DFT results

BaCaGa4O8 [Imm2], at 600 K by r2SCAN → third- to second-order force ratio F_3/F_2 in percent at classical thermal displacements 25, 100 × τ_4ph⁻¹/τ_total⁻¹ for heat-carrying modes 19, percentage contribution of tunneling to thermal conductivity 34
CsHoCoSe3 [Cmcm], at 600 K by r2SCAN+rVV10 → third- to second-order force ratio F_3/F_2 in percent at classical thermal displacements 30, 100 × τ_4ph⁻¹/τ_total⁻¹ for heat-carrying modes 22, percentage contribution of tunneling to thermal conductivity 12
ordered Mg0.25Zn0.75S [Pm], at 300 K by r2SCAN → third- to second-order force ratio F_3/F_2 in percent at classical thermal displacements 21, 100 × τ_4ph⁻¹/τ_total⁻¹ for heat-carrying modes 10, percentage contribution of tunneling to thermal conductivity 1
BaSc2F8 [C2/m], at 300 K by r2SCAN → third- to second-order force ratio F_3/F_2 in percent at classical thermal displacements 17, 100 × τ_4ph⁻¹/τ_total⁻¹ for heat-carrying modes 6, percentage contribution of tunneling to thermal conductivity 20
Li2MgSi [P-43m], at 300 K by r2SCAN → third- to second-order force ratio F_3/F_2 in percent at classical thermal displacements 21, 100 × τ_4ph⁻¹/τ_total⁻¹ for heat-carrying modes 11, percentage contribution of tunneling to thermal conductivity 22
LaBiO2Se [P2_1/m], at 300 K by r2SCAN → third- to second-order force ratio F_3/F_2 in percent at classical thermal displacements 16, 100 × τ_4ph⁻¹/τ_total⁻¹ for heat-carrying modes 9, percentage contribution of tunneling to thermal conductivity 8
CuZn2GaS4 [I-42m], at 300 K by r2SCAN → third- to second-order force ratio F_3/F_2 in percent at classical thermal displacements 20, 100 × τ_4ph⁻¹/τ_total⁻¹ for heat-carrying modes 15, percentage contribution of tunneling to thermal conductivity 1
K3LiSi4 [Pnma], at 300 K by r2SCAN → third- to second-order force ratio F_3/F_2 in percent at classical thermal displacements 23, 100 × τ_4ph⁻¹/τ_total⁻¹ for heat-carrying modes 11, percentage contribution of tunneling to thermal conductivity 35